When InGa2Sb3 (space group Cmc21, #36) is calculated with PBEsol, the lowest optical phonon at the zone centre (negative if imaginary) is 29.00 cm⁻¹.